First-principles data

[r2SCAN+rVV10] MoNOF7 (Cm): heat of formation = -2.02 eV per atom
[r2SCAN meta-GGA] GeSe (C2/m): heat of formation = -0.18 eV per atom; vs experimental value: GeSe (Pnma): formation enthalpy = -50.3 kJ/mol (298.15 K, fluorine combustion calorimetry)
[r2SCAN meta-GGA] LuHf3Be4Ge4 (Fmm2): heat of formation = -0.61 eV per atom
[r2SCAN meta-GGA] MgTiTaN3 (P6_3mc): heat of formation = -1.55 eV per atom
[HSE06 hybrid DFT] LiTaO2 (P6_3/mmc): heat of formation = -2.47 eV per atom
[r2SCAN meta-GGA] DyNi4Cd (F-43m): heat of formation = -0.34 eV per atom
[r2SCAN+U+rVV10] NaTi2Cl9 (P6_3/m): heat of formation = -1.78 eV per atom
[r2SCAN meta-GGA] Ba4Y3AgAl4O15 (P3m1): heat of formation = -3.22 eV per atom
[r2SCAN+rVV10] Pb2SiS4 (P2_1/c): heat of formation = -0.75 eV per atom
[HSE06 hybrid DFT] BaLaNb2O3N3 (Pc): heat of formation = -2.16 eV per atom
[r2SCAN+rVV10] ZrPt3 (R-3m): heat of formation = -1.11 eV per atom; vs experimental value: ZrPt3 (P63/mmc): formation enthalpy = -552 kJ/mol, or -1.43 eV/atom (298 K)
[r2SCAN meta-GGA] LuB3C (P4/mbm): heat of formation = -0.33 eV per atom
[r2SCAN+rVV10] RbTlCdSe3 (Cmcm): heat of formation = -0.70 eV per atom
[r2SCAN+rVV10] monoclinic Dy2O3 (C2/m): heat of formation = -3.95 eV per atom; vs experimental value: Dy2O3 (Ia-3): formation enthalpy = -1865 kJ/mol (from heat of combustion of Dy metal)
[r2SCAN+U] AlMoO3 (P2_1/m): heat of formation = -2.57 eV per atom
[r2SCAN meta-GGA] full-Heusler Co2ZrSn: heat of formation = -0.40 eV per atom
[r2SCAN meta-GGA] Bi2Zr2O7 (P2_12_12_1): heat of formation = -2.60 eV per atom
[r2SCAN meta-GGA] GeSi (R-3m): heat of formation = 0.01 eV per atom
[r2SCAN meta-GGA] W5Pd4Se (P4/mmm): heat of formation = 0.04 eV per atom
[r2SCAN+rVV10] Al2S3 (Cmc2_1): heat of formation = -1.23 eV per atom; vs experimental value: Al2S3 (P61): formation enthalpy = -724 kJ/mol (single crystal, 298 K)
[r2SCAN meta-GGA] TaO2 (Pca2_1), non-spin-polarized: heat of formation = -2.69 eV per atom
[r2SCAN+rVV10] BNH2 (Pmc2_1): heat of formation = -0.58 eV per atom
[HSE06 hybrid DFT] delafossite CuGaO2: heat of formation = -1.43 eV per atom
[PBE0] Lu2HfO5 (Cmc2_1): heat of formation = -3.67 eV per atom
[r2SCAN meta-GGA] In4O (P-3m1): heat of formation = -0.59 eV per atom
[HSE06+D3] AuOCl (R-3): heat of formation = -0.09 eV per atom
[r2SCAN meta-GGA] Hf6MoN7 (R-3): heat of formation = -1.67 eV per atom
[r2SCAN+rVV10] PtTe8 (Fmmm): heat of formation = -0.10 eV per atom
[r2SCAN meta-GGA] Cu2CdSiTe4 (I-4): heat of formation = -0.22 eV per atom
[r2SCAN+U] CuPtCrO4 (P4_122): heat of formation = -1.27 eV per atom
[r2SCAN+U] Ba3WO6 (I4_1/a): heat of formation = -2.93 eV per atom
[r2SCAN0] Ba2SiO4 (I-43d): heat of formation = -2.89 eV per atom; vs experimental value: Ba2SiO4 (Pnma): formation enthalpy = -2284.9 kJ/mol (298 K)